triclinic Ni2P2Se3S3 [P1]
functional: r²SCAN+rVV10
bulk modulus B0: 38 GPa

LaCo2Ru [R-3m]
functional: DFT-r2SCAN
interband ε2 at 3 eV: 19
interband ε2 at 5 eV: 6.9